amorphous indium-gallium oxide (3:1 In:Ga), O atom (neighbours In at 2.12 Å (which has 5 O), In at 2.15 Å (5 O), In at 2.20 Å (5 O), In at 2.27 Å (6 O)), defect-free, quenched sample 4; r2SCAN ΔSCF (remark: not checked against measurements; a learned potential made the glass); core-level O 1s binding-energy shift (relative to its element's mean in the defect-free film): 0.29 eV